First-principles data

Mg4Zn4S7Se (P3m1), (10-10) plane strained biaxially by +1.5% by HSE06 => computed smallest direct gap 2.928 eV, energy relative to the unstrained cell 3.357 meV/atom, mean in-plane stress, positive in tension 1.619 GPa